Computed values

triclinic SrBiVO5 (P-1) by r²SCAN shifted to the HSE06 gap => long-wavelength limit of the optical refractive index n_∞ 2.04, ε_∞ 4.18, refractive index at a wavelength of 589 nm 2.11, double refraction at long wavelengths 0.067, 589 nm birefringence 0.081, ν_d 23